Calculated properties

crystal & space group & theory & result \\
\hline
ZrPoO & P4/nmm, tetragonal & r2SCAN+rVV10 & occupation n_4d per Zr atom 2.1; centre of gravity of the occupied Zr 4d states with respect to the top of the valence band -4.26 eV; occupation n_6p per Po atom 4.4; centre of gravity of the occupied Po 6p states with respect to the top of the valence band -2.52 eV; occupation n_2p per O atom 4.9; centre of gravity of the occupied O 2p states with respect to the top of the valence band -6.15 eV \\
BaFe3(CO3)4 & R3 & r2SCAN+U & occupation n_2p per O atom 4.9; centre of gravity of the occupied O 2p states with respect to the top of the valence band -4.75 eV \\
La3MgSn12 & P4/mmm & r2SCAN & occupation n_5p per Sn atom 2.5; occupied Sn 5p band center relative to the Fermi level -2.93 eV \\
YCo3Si7 & R-3c & r2SCAN & occupation n_4d per Y atom 2.4; occupied Y 4d band center relative to the Fermi level -4.10 eV; occupation n_3d per Co atom 8.0; occupied Co 3d band center relative to the Fermi level -2.69 eV; occupation n_3p per Si atom 2.7; occupied Si 3p band center relative to the Fermi level -5.16 eV \\
intermetallic YGa3Al2 & C2/c, monoclinic & r2SCAN & occupation n_4d per Y atom 2.1; occupied Y 4d band center relative to the Fermi level -2.38 eV; occupation n_4s per Ga atom 1.0; occupied Ga 4s band center relative to the Fermi level -6.63 eV; occupation n_4p per Ga atom 2.1; occupied Ga 4p band center relative to the Fermi level -3.55 eV \\
(NH4)2TiP4O13 & P-1 & r2SCAN+rVV10 & occupation n_2p per N atom 4.2; centre of gravity of the occupied N 2p states with respect to the top of the valence band -6.16 eV; occupation n_1s per H atom 0.5; centre of gravity of the occupied H 1s states with respect to the top of the valence band -6.28 eV; occupation n_3d per Ti atom 1.9; centre of gravity of the occupied Ti 3d states with respect to the top of the valence band -3.87 eV \\
rhodium chromium antimonide (Rh2CrSb) & I4/mmm, tetragonal & r2SCAN & occupation n_4d per Rh atom 8.5; occupied Rh 4d band center relative to the Fermi level -3.01 eV; occupation n_3d per Cr atom 5.0; occupied Cr 3d band center relative to the Fermi level -2.15 eV; occupation n_5s per Sb atom 1.5; occupied Sb 5s band center relative to the Fermi level -11.22 eV \\
intermetallic Nd2NiGa12 & P4/nbm, tetragonal & r2SCAN & occupation n_4p per Ga atom 2.1; occupied Ga 4p band center relative to the Fermi level -3.83 eV \\
intermetallic MgZn10In & Pmmm, orthorhombic & r2SCAN & occupation n_3d per Zn atom 10; occupied Zn 3d band center relative to the Fermi level -8.08 eV; occupation n_5s per In atom 1.8; occupied In 5s band center relative to the Fermi level -5.15 eV; occupation n_5p per In atom 2.9; occupied In 5p band center relative to the Fermi level -3.63 eV \\
calcium nickel germanide (Ca2NiGe3) & Fmmm, orthorhombic & r2SCAN & occupation n_3d per Ni atom 9.0; occupied Ni 3d band center relative to the Fermi level -1.66 eV; occupation n_4s per Ge atom 1.5; occupied Ge 4s band center relative to the Fermi level -8.73 eV; occupation n_4p per Ge atom 3.4; occupied Ge 4p band center relative to the Fermi level -2.78 eV \\
palladium hafnium selenide (PdHfSe2) & P2_1/c, monoclinic & r2SCAN+rVV10 & occupation n_4d per Pd atom 9.1; centre of gravity of the occupied Pd 4d states with respect to the top of the valence band -3.34 eV; occupation n_5d per Hf atom 2.8; occupation n_4p per Se atom 4.5; centre of gravity of the occupied Se 4p states with respect to the top of the valence band -3.28 eV \\
C10H6CuN4O4 & P2_1/c, monoclinic & r2SCAN+rVV10 & occupation n_2p per N atom 3.3; centre of gravity of the occupied N 2p states with respect to the top of the valence band -4.62 eV; occupation n_1s per H atom 0.6; centre of gravity of the occupied H 1s states with respect to the top of the valence band -6.24 eV \\